Formula	Symmetry	Functional	Magnetization M [μB/atom]
lead niobium fluoride PbNbF6	C2/m, monoclinic	DFT (r2SCAN)	0.12